DFT results

Within MS-B86bl, Mg2Pt5P2 (P4/mmm) is found to have a formation energy of -0.70 eV per atom.
Within r2SCAN+D3(BJ), a two-dimensional (2D) nanosheet of HfSn2S2Se4 (C2/m) (layer number N = 1) is found to have a formation energy of -0.75 eV per atom.
Within SCAN+rVV10, Li2CaAg2As2 (R-3m) (remark: doubtful: it includes the strain energy of another functional's geometry) is found to have a formation energy of -0.70 eV per atom.
Within TM, Sc3BiS6 (P21/m) (remark: doubtful: it includes the strain energy of another functional's geometry) is found to have a formation energy of -1.63 eV per atom.